Simulation summary

Compound & Space group & Theory & Energy of formation [eV per atom] \\
\hline
Heusler AlMn₂V & Fm3̄m, no. 225 & DFT (PBEsol) & -0.3 \\